Computed values

Formula & Space group & Functional & Result \\
\hline
MgFe2Pd9 & P4/mmm & DFT (r2SCAN) & log moment slope with log volume 0.19; hydrostatic bulk modulus 168 GPa \\
RaSn3S4 & Pm & hybrid DFT (HSE06) & calculated band gap 1.32 eV \\
C18H21N & P-1 & r2SCAN+rVV10 & field gradient Vzz (N) -8.09 ×10²¹ V/m²; field gradient's asymmetry (N) 0.07; quadrupole coupling size (N) 4.00 MHz; highest NQR line (N) 3.07 MHz \\
TiCoIn & Cmcm & DFT (r2SCAN) & electrons per atom (filled shells, Ti 3d) 2.9; band centre from the Fermi level (filled shells, Ti 3d) -2.09 eV; electrons per atom (filled shells, Co 3d) 7.9; band centre from the Fermi level (filled shells, Co 3d) -2.16 eV; electrons per atom (filled shells, In 5s) 1.2; band centre from the Fermi level (filled shells, In 5s) -5.69 eV \\
Rh5AuIn4 & P4/mmm & DFT (r2SCAN) & calculated band gap 0.00 eV \\
Sc3Ir4In & R-3m & DFT (r2SCAN) & states at the Fermi level per eV per atom of its element (Sc 3d) 0.025; states at the Fermi level per eV per atom of its element (Ir 5d) 0.019; states at the Fermi level per eV per atom of its element (In 5s) 0.002; states at the Fermi level per eV per atom of its element (In 5p) 0.061 \\
Sc2PdGe3 & Cm & DFT (r2SCAN) & reflectance (450 nm) 52 %; reflectance (550 nm) 56 %; reflectance (633 nm) 55 %; reflectance (650 nm) 55 % \\
Y10SiSb5 & Pmc21 & r2SCAN+rVV10 & nearest neighbours (Y–Si) 2.84 Å; nearest neighbours (Y–Sb) 2.98 Å \\